Simulation summary

amorphous InGaZnO4, In atom (bonded to 6 O; to 5 O without the defect; 2.84 Å from the defect) at interstitial H (charge -1; as a hydroxyl; nearest metals Ga at 2.4 Å, Ga at 2.5 Å, Ga at 2.7 Å, In at 2.8 Å and Ga at 2.9 Å)
functional: r2SCAN
remark: not checked against measurements; a learned potential made the glass; it may ionize in a larger cell; metals trap two of the electrons, and in HSE06 such forms are almost never as stable as charge +1; without the cell's charged background, about 0.2 eV higher per unit of positive charge; with the core hole its sign may differ
initial-state In 1s core-level binding energy shift relative to the In average in the defect-free film: -0.17 eV
defect-induced initial-state shift in the In 1s binding energy of the same atom: 0.23 eV

monoclinic HfO$_{2}$, substitutional tantalum impurity at the hafnium site (Ta$_\text{Hf}$), charge 0, spin 1/2, about C1 symmetry, nucleus: Hf with 7 O at 2.04 to 2.26 Å, 3.29 Å from the atom with the most spin
functional: HSE06
remark: hardly checked against measurements for such a metal; the isotropic part lacks core polarization
hafnium-177 hyperfine interaction tensor eigenvalue closest to zero: 6.59 MHz
intermediate-magnitude principal value of the ¹⁷⁷Hf hyperfine tensor: 6.99 MHz
¹⁷⁷Hf principal hyperfine coupling constant (largest in magnitude): 7.57 MHz

pseudomorphic Co on Pt(100)
functional: r2SCAN+rVV10
coherency strain relative to bcc (100) with the same volume per atom (tensile positive): 0.5 %

SiO$_{2}$ in non-crystalline form, one N2 molecule, most stable site in a single supercell, center 3.2 Å from the nearest unperturbed host atom, shortest guest–host distance d(N–O) = 3.16 Å
functional: r2SCAN+rVV10
remark: not checked against measurements; a learned potential made the glass
binding energy of the dissolved species in the host (free gas as zero, negative if bound): -0.25 eV
E$_{sol}$(with ZPE) − E$_{sol}$(without ZPE): 0.02 eV